ZnGa2S4 [P-42m], Li on Zn's site by r2SCAN with HSE06 band edges (remark: further charges may be stable) → trap level E_t − E_v (-/0) 0.78 eV, trap depth E_c − E_t (-/0) 2.40 eV
BiSbTe3 [P2/m], Te interstitial by HSE06 → trap level E_t − E_v (0/4+) 0.12 eV, trap depth E_c − E_t (0/4+) 0.53 eV